Calculated properties

| formula | symmetry | system | method | remark | result |
|---|---|---|---|---|---|
| monoclinic zirconium dioxide | #14 | La_Zr–La_Zr center, charge -1, spin 1/2, about C1 symmetry, nucleus: O with 2 Zr at 2.18 Å and 1 La at 2.54 Å, with the most spin | PBEsol on HSE06 geometries | this charge is never the stable one | Fermi contact hyperfine coupling a_iso of ¹⁷O -23.5 MHz; uniaxial hyperfine constant b of the oxygen-17 nucleus (A∥ = a + 2b) -86.8 MHz; e²qQ/h for ¹⁷O -9.55 MHz; spin density integrated over the atom's Voronoi cell 0.591 electrons |
| C_O accompanied by added H near the interface of an a-SiO2 layer on a-InGaZnO4 (model #2) | - | 3.4 Å from interface 2 on the amorphous InGaZnO4 side | r2SCAN | one site in one model; includes a wider rearrangement of the stack; an unsure charge correction; its depth differs with its charge; the passivant doesn't stay bonded at the defect; not checked against measurements | E_bind of H (isolated-atom reference, positive = stable against loss of the atom), EF at the amorphous InGaZnO4 VBM 4.37 eV; H binding energy with EF at midgap of a-InGaZnO4 (free-atom reference, positive = bound) 3.62 eV |